Calculated properties

MACE-MPA-0 (machine-learned potential) run on Sr₂Fe₂OS₂Cl₂ (space group I4/mmm), +1% uniaxial strain along [001] finished: strain energy Es = 0.457 meV per atom, σ (uniaxial, tension positive) = 0.723 GPa